{"compound": "La3Cu3Al", "space_group": "P21/m, No. 11", "system": "neutral lanthanum vacancy defect (Vac_{La}) (15-fold site), 28-atom supercell, referenced to the pure elements", "method": "MACE-MPA-0 (machine-learned potential)", "formation enthalpy [eV]": 1.9}
{"compound": "HfTa2MoC3", "space_group": "R3m, No. 160", "method": "SevenNet-l3i5 (machine-learned potential)", "lowest zone-centre optic mode frequency (negative when imaginary) [1/cm]": 67.09}
{"compound": "In3Al2P3Sb2", "space_group": "R3m", "system": "(11-20) surface, 6.3 Å film", "method": "AM05", "electron affinity (EA) [eV]": 4.5}
{"compound": "ThOsSi3", "space_group": "I4mm, No. 107", "system": "neutral thorium antisite on the osmium site (Th_{Os}), 25-atom simulation cell", "method": "r2SCAN", "electronic DOS in a window of about ±0.4 eV centered on the Fermi energy [states/eV per atom]": 0.473}
{"compound": "orthorhombic B5N4As", "space_group": "Imm2", "system": "Zn incorporated on the B sublattice (next to 3 N), with 10% zinc", "method": "HSE06", "electronic DOS in a window of about ±0.4 eV centered on the Fermi energy [states/eV per atom]": 0.018}
{"compound": "β-MoB2", "space_group": "R-3m", "system": "In substituting for Mo, 25% In", "method": "r2SCAN", "electronic DOS in a window of about ±0.4 eV centered on the Fermi energy [states/eV per atom]": 0.265}
{"compound": "LaCoRhPt3", "space_group": "Imma", "method": "r2SCAN+rVV10", "remark": "not the ground state; doubtful: it includes the strain energy of another functional's geometry", "ΔHf [eV per atom]": -0.6}
{"compound": "PdSnSe2", "space_group": "R-3m", "method": "rVV10", "electronic DOS in a window of about ±0.2 eV centered on the Fermi energy [states/eV per atom]": 0.603, "average band velocity magnitude at EF [10⁵ m/s]": 6.893}
{"compound": "Ti3Rh4Au", "space_group": "R-3m, No. 166", "system": "neutral gold vacancy defect (Vac_{Au}), 32-atom supercell, referenced to the pure elements", "method": "PET-OMAD-S (machine-learned potential)", "formation enthalpy [eV]": 1.7}
{"compound": "In2Ga6Se7S", "space_group": "P3m1", "system": "neutral Se vacancy (site 3 of 7), 48-atom cell", "method": "HSE06+D3(BJ)", "calculated maximum gap around the Fermi energy [eV]": 0.986, "calculated energy of the lowest unoccupied state relative to the highest occupied state [eV]": 0.986}
{"compound": "ordered AlP0.5Sb0.5", "space_group": "I-42d, No. 122", "system": "(110) slab, 6.2 Å thick", "method": "r2SCAN", "surface formation energy [J m-2]": 0.8}
{"compound": "CaNi3Sb2", "space_group": "C2/m", "system": "(100) surface, 14.2 Å film", "method": "PBEsol", "work function Φ [eV]": 4.1}